First-principles data

Mo4Nb3 (001) (#12), slab thickness = 21.3 Å by PBE+rVV10L → density of states within about 0.2 eV of the Fermi energy 0.732 states/eV per atom
Sc3Y2N5 (100) (#12), slab thickness = 14.3 Å by LDA (remark: doubtful: it includes the strain energy of another functional's geometry) → surface energy σ 3.24 J m⁻²
Mg4SSe3 (R3m), Cl substituting for Se (site 1 of 3), 1 in 12 by LDA → cell length a 4.108 Å, c lattice constant 40.31 Å, ⟨d⟩ from the doped site to its 4 NNs 2.612 Å, relative variation of the volume per atom 0.178 %
ordered Ge0.5Si2.5N4 (#6), C substitutional on N (C(N)) (site 3 of 8), 1 out of 16 by GGA-PBE → cell length a 7.752 Å, unit cell dimension b 2.976 Å, c lattice constant 7.745 Å, ⟨d⟩ from the doped site to its 3 NNs 1.834 Å, relative variation of the volume per atom 1.259 %
ordered Sn0.3Si0.7 (#119), Al substitutional on Sn (Al(Sn)) (next to 4 Sn), with 6.67% aluminum by GGA-PBEsol → density of states within about 0.4 eV of the Fermi energy 0.172 states/eV per atom
BaCdAsF (P4/nmm), (100) surface, 6.6 Å film by PBE0@PBE → ionization potential (IP) 4.27 eV
Zn2Hg2Se2TeS (11-20) (#160), slab thickness = 10.7 Å by LDA → conduction band minimum below the vacuum level 4.77 eV
BiSb3SeTe5 (#8) by r2SCAN+D3(BJ) → cell volume per atom 32.5 Å³ per atom